monoclinic Sr2RuFeO6 (C2/m), -1% uniaxial strain along [100]
functional: hybrid DFT (HSE06)
calculated band gap: 1.46 eV